{"compound": "molybdenum dibromide", "space_group": "Cmce, No. 64", "method": "rev-vdW-DF2", "atomic volume [Å³ per atom]": 29.0}